Simulation summary

Sr3SiO5 (space group P63mc), (10-10) surface by r2SCAN => ionization potential 4.31 eV
AuVO4 (space group C2/c, monoclinic), (010) facet by r2SCAN => ionization potential 7.42 eV